DFT results

When a surface Co atom (bonded to 9 Co, and to N of the adsorbate; 0.3 Å above the adsorbate-free surface's top heavy atom) beside intact adsorbed NEt3 on bare Co(0001) (coverage 1.19 per nm²) is calculated with r2SCAN ΔSCF on r2SCAN+rVV10 geometries (remark: its lab check passed, but had no case like this; its calibration, in a metal, may not carry over; about the mean of a spin-split line), the core-level Co 2p3/2 binding energy (from the Fermi level, calibrated to one measured line) is 778.26 eV.